tetragonal InPdSc₂ in No. 123 was studied in DFT (r2SCAN), where its density equals 6.39 g/cm³, its energy above competing phases equals 25 meV/atom, its cohesive energy equals 4.36 eV/atom and its states at Fermi level equals 0.60 per eV per atom.

orthorhombic ordered Mg₀.₅Cd₀.₅Se in No. 31 was studied in r2SCAN+rVV10, where its density equals 4.50 g/cm³, its energy above competing phases equals 14 meV/atom and its cohesive energy equals 3.22 eV/atom.

tetragonal Cs₂SnTe₄Zn in No. 121 was studied in r2SCAN+rVV10, where its energy of formation equals -0.8 eV per atom.

tetragonal Ge₂Zr₃ (2 1 1) in No. 127 was studied in the study of adsorption in HSE06+D4 (starting from r2SCAN's structures), where its adsorption energy of O by HSE06+D4 equals -3.29 eV.

hexagonal Ge₂Ir₃La (11-21) in No. 191 was studied in RPA, on RPBE's structures, where its adsorption energy of H in the RPA equals -0.79 eV.

Within r2SCANh, monoclinic GeHg₇S₃₂Zn₂₄ in No. 8 is found to have a calculated band gap of 1.7 eV.

Within PBE0, tetragonal BeMgTe₂ in No. 122 is found to have a calculated band gap of 3.5 eV.

Within hybrid DFT (HSE06), LaTa7O19 in P-6c2 is found to have a volume of 12 Å³ per atom.

monoclinic Br₂C₂N₂O₂ in No. 14 was studied in hybrid DFT (HSE06), where its calculated band gap equals 3.6 eV.

Within r2SCANh, Sr4Zr4O11 in Pm is found to have a net moment of 0.0 μB per atom.

Within r2SCAN+rVV10, orthorhombic ordered AlSb₀.₂₅P₀.₇₅ (0 1 0) in No. 38 is found to have a surface energy of 1.1 J/m².

Within a hydrogen-like model (on r2SCAN+rVV10's band mass), a Si-on-Cd substitution (Si_{Cd}) in tetragonal As₄CdGa₂Sn in No. 121 (remark: a hydrogen-like estimate) is found to have a defect's donor level by HSE06, below the conduction-band bottom of 0.00 eV and a defect's deepest level by HSE06, from the nearer band edge of 0.01 eV.